Calculated properties

Compound, Space group, System, Method, Result
Mg3In, P6_3/mmc, "neutral Mg antisite on the In site, 24-site supercell", HISS, electronic density of states near the Fermi level (within about 0.4 eV) 0.363 states/eV per atom
Hf3PtCu2Zn3, P-62m, "Cd substitutional on Zn, x_Cd = 11.1%", SG4, electronic density of states near the Fermi level (within about 0.4 eV) 0.703 states/eV per atom
IrAsSe, P213, -, AM05, median ħω of optical transitions 3.739 eV
half-Heusler NaCdAs, -, "(110) facet, 18.4 Å thick", GGA-PBEsol, E_vac − E_CBM 3.57 eV